a mean-field microkinetic model on r2SCAN+rVV10//rev-vdW-DF2 (worse than guessing on published processes) predicts that thermal ALD of Ni2Si on Ni-terminated δ-Ni2Si(100) (b < a < c setting) using Ni(CH2CHCH2)2 followed by SiH2I2 (doses: 10 Pa for 2 s then 100 Pa for 10 s, with 5 s purges) (remark: this model missed its lab check; growth from the precursor alone may be false; the precursor already loosens a ligand as it lands; the model has no sink for the precursor's carbon, so any that stays limits growth; some by-products' volatility is assumed; saturation is unsure, as dense layers rebuild the surface; unlimited, CVD-like growth from an endless supply of gas, off the film's composition, with solid C favoured) has a net Ni growth per cycle at 400 °C of 24000 atoms/nm² and a net Si growth per cycle at 400 °C of 47000 atoms/nm².

a mean-field microkinetic model on optB88-vdW//rev-vdW-DF2 (worse than guessing on published processes) predicts that thermal ALD of NiSi on Ni/Si-terminated NiSi(111) from Ni(Me-amd)2, then SiCl4, then H2 (doses: 10 Pa for 2 s then 100 Pa for 10 s then 100 Pa for 10 s, with 5 s purges, Me-amd: N,N'-dimethylacetamidinate) (remark: this model missed its lab check; growth from the precursor alone may be false; the precursor already loosens a ligand as it lands; the model has no sink for the precursor's carbon, so any that stays limits growth; no growth of NiSi, with solid C favoured; that may be false, as this functional puts deposition too far uphill) has a net Ni growth per cycle at 100 °C of 0.00 atoms/nm² and a net Si growth per cycle at 100 °C of 0.00 atoms/nm².

a mean-field microkinetic model on optB88-vdW//rev-vdW-DF2 (worse than guessing on published processes) gives thermal ALD, film: NiSi2, starting surface: NiSi2(111), Si-terminated, pulse sequence: Ni(CO)4, Si2H6 (doses: 10 Pa for 2 s then 100 Pa for 10 s, with 5 s purges) (remark: this model missed its lab check; growth from the precursor alone may be false; the model has no sink for the precursor's carbon, so any that stays limits growth; no growth of NiSi2, with solid SiO2 favoured; that may be false, as this functional puts deposition too far uphill; not yet steady) a net Ni growth per cycle at 100 °C of 0.00 atoms/nm² and a net Si growth per cycle at 100 °C of 0.0091 atoms/nm².